Q: What does MACE-MPA-0 (machine-learned potential) give for NbW<sub>2</sub>Mo<sub>3</sub>(010) (Amm2) (d<sub>slab</sub> = 9.0 Å)?
A: The surface energy is 2.95 J/m².

Task: estimate the PBEsol result for Mg<sub>2</sub>CdZn<sub>2</sub>Te<sub>5</sub>(010) (Imm2) (d<sub>slab</sub> = 4.4 Å).
Answer: surface energy 0.28 J/m²

Task: estimate the Stillinger-Weber (force field) result for hexagonal CdS(11-20) (d<sub>slab</sub> = 8.3 Å).
Answer: surface energy 0.92 J/m²

Task: estimate the MACE-MPA-0 (machine-learned potential) result for ordered Hf<sub>0.5</sub>Zr<sub>0.5</sub>Si(010) (Pmc2<sub>1</sub>) (d<sub>slab</sub> = 15.9 Å).
Answer: surface energy 2.23 J/m²

Task: estimate the LDA result for YAlO<sub>3</sub>(11-20) (R-3c) (d<sub>slab</sub> = 5.3 Å) (remark: doubtful: it includes the strain energy of another functional's geometry).
Answer: surface energy 1.57 J/m²

Task: estimate the PBE result for HfPdSi(010) (Pnma) (d<sub>slab</sub> = 5.8 Å).
Answer: surface energy 2.23 J/m²

Q: What does PBE give for Ta<sub>2</sub>W(100) (Fmmm) (d<sub>slab</sub> = 6.4 Å) (remark: doubtful: it includes the strain energy of another functional's geometry)?
A: The surface energy is 3.28 J/m².

Q: What does PBEsol give for the (11-20) surface of CdHgSeTe (R3m) (8.9 Å film)?
A: The surface energy is 0.20 J/m².

Task: estimate the optB86b-vdW result for RuMnO<sub>4</sub>(010) (Cmmm) (d<sub>slab</sub> = 6.4 Å) (remark: doubtful: it includes the strain energy of another functional's geometry).
Answer: surface energy 1.16 J/m²

Task: estimate the r2SCAN result for Cu<sub>2</sub>HfP<sub>2</sub>(0001) (P-3m1) (d<sub>slab</sub> = 12.1 Å) (remark: doubtful: it includes the strain energy of another functional's geometry).
Answer: surface energy 0.71 J/m²

Q: What does PBEsol give for the (100) surface of MnCoAs (Pmm2) (12.4 Å film)?
A: The surface energy is 1.59 J/m².

Task: estimate the RPBE result for the (100) surface of In2SeS (Pmn21) (8.1 Å film) (remark: doubtful: it includes the strain energy of another functional's geometry).
Answer: surface energy -0.14 J/m²

Q: What does PBEsol give for the (11-20) surface of RuIr (P-6m2) (8.1 Å film)?
A: The surface energy is 3.76 J/m².

Task: estimate the WC result for B2 LuAu(110) (d<sub>slab</sub> = 5.0 Å) (remark: doubtful: it includes the strain energy of another functional's geometry).
Answer: surface energy 1.18 J/m²

Task: estimate the WC result for CuPt-type In<sub>0.5</sub>Al<sub>0.5</sub>P(11-20) (d<sub>slab</sub> = 10.1 Å) (remark: doubtful: it includes the strain energy of another functional's geometry).
Answer: surface energy 0.79 J/m²

Q: What does MACE-MPA-0 (machine-learned potential) give for the (10-10) surface of ZrOs2 (P63/mmc) (13.4 Å film)?
A: The surface energy is 2.43 J/m².

Q: What does r2SCAN give for LiCuCl<sub>2</sub>(11-20) (P3m1) (d<sub>slab</sub> = 7.8 Å) (remark: doubtful: it includes the strain energy of another functional's geometry)?
A: The surface energy is 0.18 J/m².

Q: What does PBE give for the (110) surface of Fe2CoAl (P4/mmm) (7.7 Å film) (remark: doubtful: it includes the strain energy of another functional's geometry)?
A: The surface energy is 2.15 J/m².

Task: estimate the PBEsol result for ordered Hf<sub>0.5</sub>Zr<sub>0.5</sub>N(11-20) (P-6m2) (d<sub>slab</sub> = 7.9 Å).
Answer: surface energy 2.83 J/m²

Q: What does CHGNet 0.3.0 (machine-learned potential) give for the (010) surface of HfGe2 (Cmcm) (22.1 Å film)?
A: The surface energy is 0.65 J/m².

Task: estimate the optB88-vdW result for the (11-20) surface of Nb2CN (P-6m2) (4.5 Å film) (remark: doubtful: it includes the strain energy of another functional's geometry).
Answer: surface energy 3.07 J/m²

Q: What does PBE give for NbRu<sub>2</sub>Al(110) (P4/mmm) (d<sub>slab</sub> = 6.6 Å)?
A: The surface energy is 2.29 J/m².

Q: What does PBEsol give for YCrO<sub>4</sub>(001) (I4<sub>1</sub>/a) (d<sub>slab</sub> = 11.1 Å)?
A: The surface energy is 0.71 J/m².

Task: estimate the r2SCAN result for HfNbAl<sub>6</sub>(010) (C2/m) (d<sub>slab</sub> = 9.7 Å) (remark: doubtful: it includes the strain energy of another functional's geometry).
Answer: surface energy 2.05 J/m²

Q: What does MEAM (force field) give for PdNi<sub>2</sub>(101) (I4/mmm) (d<sub>slab</sub> = 12.9 Å)?
A: The surface energy is 1.81 J/m².

Task: estimate the r2SCAN result for rock-salt TiN(001) (d<sub>slab</sub> = 8.5 Å).
Answer: surface energy 1.54 J/m²

Q: What does PBEsol+D3(BJ) give for NaAgO<sub>2</sub>(100) (C2/m) (d<sub>slab</sub> = 8.4 Å) (remark: doubtful: it includes the strain energy of another functional's geometry)?
A: The surface energy is 0.67 J/m².

Task: estimate the PBEsol result for fluorite SrF<sub>2</sub>(110) (Fm-3m) (d<sub>slab</sub> = 10.0 Å) (remark: doubtful: it includes the strain energy of another functional's geometry).
Answer: surface energy 0.58 J/m²
Measurements on SrF2 (fluorite, Fm-3m) find a surface energy of 0.26 J/m² (controlled cleavage).

Task: estimate the PET-MAD-S 1.6+D3(BJ) (machine-learned potential) result for YSc<sub>2</sub>InN<sub>4</sub>(100) (I-4m2) (d<sub>slab</sub> = 11.6 Å).
Answer: surface energy 1.43 J/m²

Task: estimate the PBE result for ordered Ta<sub>0.5</sub>Nb<sub>0.5</sub>P(11-20) (P-6m2) (d<sub>slab</sub> = 6.6 Å).
Answer: surface energy 2.40 J/m²

Q: What does EAM (force field) give for gamma-TiCu(100) (P4/nmm) (d<sub>slab</sub> = 9.4 Å)?
A: The surface energy is 1.69 J/m².

Q: What does vdW-DF-cx give for LiLaSb<sub>2</sub>(100) (P4/nmm) (d<sub>slab</sub> = 6.5 Å) (remark: doubtful: it includes the strain energy of another functional's geometry)?
A: The surface energy is 1.18 J/m².